Compound; Symmetry; Case; Theory; Remark; Result
Ti₂W; I4/mmm, no. 139; -; rMS-RPBEl; -; "density of states N(E) averaged over approximately EF ± 0.2 eV 1.669 states/eV per atom; Fermi-surface average of vF 2.741 10⁵ m/s"
Ca₃Ag₂Ga; P4/mmm, no. 123; -; DFT (LDA); -; density of states N(E) averaged over approximately EF ± 0.2 eV 0.591 states/eV per atom
ordered HfIn₀.₅Ga₀.₅; P4/mmm, no. 123; -; DFT (LDA); -; density of states N(E) averaged over approximately EF ± 0.2 eV 0.694 states/eV per atom
Zr₂Se; P3̄m1, no. 164; -; DFT-PBEsol; -; "density of states N(E) averaged over approximately EF ± 0.2 eV 0.374 states/eV per atom; Fermi-surface average of vF 3.231 10⁵ m/s"
AgNi₂Ga; P4/mmm, no. 123; lattice parameters set to PdNi₂Ga values; hybrid DFT (HSE06); doubtful: it relaxed to a cell whose proportions differ from the given one's by over 8%; "density of states N(E) averaged over approximately EF ± 0.2 eV 0.334 states/eV per atom; spin polarization P close to the Fermi level -19.33 %; maximum local spin moment 0.285 μ_B"
AuNiSn; P4/nmm, no. 129; lattice parameters set to CuNiSn values; WC; -; density of states N(E) averaged over approximately EF ± 0.2 eV 0.551 states/eV per atom
rock-salt InAs; Fm-3m; +2% biaxial strain in the (001) plane, other dimensions held; vdW-DF3-opt2; -; "density of states N(E) averaged over approximately EF ± 0.2 eV 0.627 states/eV per atom; Fermi-surface average of vF 7.987 10⁵ m/s; strain energy per atom 8.421 meV atom⁻¹; mean in-plane stress σ∥ (positive = tensile) 2.854 GPa"
AgSb₃; P4/mmm, no. 123; -; DFT (r2SCAN); -; "density of states N(E) averaged over approximately EF ± 0.2 eV 0.465 states/eV per atom; Fermi-surface average of vF 9.674 10⁵ m/s; ħω_p (directional average) 7.981 eV; in-plane Drude plasma frequency 9.010 eV; Drude plasma frequency for light polarized along c 5.360 eV; orientation-averaged ρλ product 10.10 10⁻¹⁶ Ω m²"